We ran DFT (r2SCAN) on a V5GeSi2(111) slab (I4/mcm, #140) and found that its γ_surf is 2.6 J/m².
We ran DFT (r2SCAN) on an Ir2AlGe2(11-20) slab (P-3m1, #164) and found that its γ_surf is 1.2 J/m².
We ran DFT (r2SCAN) on a Ca3PdCu(02-21) slab (R3, #146) and found that its γ_surf is 0.7 J/m².
We ran DFT (r2SCAN) on a Th2MgGa2(211) slab (P4/mbm, #127) and found that its γ_surf is 1.3 J/m².
When a Cd3TeSe2(010) slab (Imm2, #44) is calculated with DFT (r2SCAN), the γ_surf is 0.3 J/m².
When the (010) surface of FeNiSb4 (P21/c) is calculated with DFT (r2SCAN), the γ_surf is 0.8 J/m².
When a GaSiSe(0001) slab (R-3m, #166) is calculated with r2SCAN+D4, the γ_surf is 0.1 J/m².
We ran DFT (r2SCAN) on the (10-12) surface of HfTiN (P-3m1) and found that its γ_surf is 1.8 J/m².
When an ordered W0.5Mo0.5(111) slab (Cmmm, #65) is calculated with DFT-PBEsol, the γ_surf is 3.4 J/m².
When an AgCuZnGeTe4(110) slab (I-4, #82) is calculated with DFT (r2SCAN), the γ_surf is 0.4 J/m².
When a MgSeO4(111) slab (Cmcm, #63) is calculated with r2SCAN+U+rVV10, the γ_surf is 0.8 J/m².
When an ordered Hf2.5Zr2.5Ga3(102) slab (Amm2, #38) is calculated with DFT (r2SCAN), the γ_surf is 2.0 J/m².